Calculated properties

H interstitial in amorphous In-W-O (In:W = 5:1), 165-atom cell, configuration 2 by DD-PBE0 (remark: a learned potential made the glass; not checked against measurements) => level depth E_C − ε(+1/-1) with each charge at its own most stable site (charge -1 limited to the hydride form) -0.37 eV, depth of the thermodynamic transition level ε(+1/-1) below the CBM, using the most stable site for each charge 0.00 eV
B-Nb2O5 (C2/c), interstitial B by HSE06 hybrid DFT (remark: a lower state may be missing; the host's gap is unsure; this method missed its lab check) => E_CBM - E(+2/+3) 0.67 eV, E_CBM - E(+1/+2) 0.30 eV